Calculated properties

Within PBEsol+U, cubic zirconium titanium oxide (Zr3TiO) (Pm-3m) is found to have a Poisson's ratio (Hill average) of 0.285, a longitudinal speed of sound in a polycrystal of 6.053 km/s, a transverse speed of sound in a polycrystal of 3.321 km/s and an elastic Debye temperature of 424.6 K.